First-principles data

compound; symmetry; system; theory; remark; result
GaInLa; #194; same cell size and shape as LaHgGa; LDA; -; density of states within about 0.2 eV of the Fermi level 0.567 states/eV per atom
Al2Ru5Ti3; #123; -; PBEsol; doubtful; density of states within about 0.2 eV of the Fermi level 0.469 states/eV per atom
Ni2CoGe4; #166; -; vdW-DF2; -; density of states within about 0.2 eV of the Fermi level 0.411 states/eV per atom
AmO2; Fm-3m; +0.75% biaxial strain in the (001) plane; PBEsol; doubtful; "density of states within about 0.2 eV of the Fermi level 0.974 states/eV per atom; mean Fermi velocity 1.884 10⁵ m/s; spin polarisation near the Fermi level 100 %"
W2Ga3; P-1; on the lattice of V2Ga3; r2SCAN-L; -; density of states within about 0.2 eV of the Fermi level 0.509 states/eV per atom
In3Pd2; #164; (0001) plane strained biaxially by -1.2%; rSCAN; -; density of states within about 0.2 eV of the Fermi level 0.265 states/eV per atom
GaIn4N4Sb; #160; same cell size and shape as In4AlN4Sb; r2SCAN+rVV10; -; density of states within about 0.2 eV of the Fermi level 0.124 states/eV per atom
NiZr3O; #63; (010) biaxial strain, ε_∥ = +2.25%, ε_⊥ = 0; r2SCAN; doubtful: the average over energy may be far from the value at the Fermi level itself, and can even change the other way; density of states within about 0.2 eV of the Fermi level 0.679 states/eV per atom